| formula | symmetry | case | method | E_rel (reference: R-3m ordering, 14% unlike pairs) [meV atom⁻¹] |
|---|---|---|---|---|
| Mg4Zn3O7 | R-3m | R-3m order with 29% unlike pairs | BLYP | -2.652 |